Computed values

Compound, System, Method, Remark, Length of the new Mo-O bond in the product [Å]
amorphous SiO2 surface bearing 4.1 OH groups per nm², "reaction O-H* + MoO2Br2 → O-MoO2Br* + HBr, 1.45 nm² surface unit cell", r²SCAN+rVV10, one patch of a glass that a learned potential made; the slab has a lower form, 1.90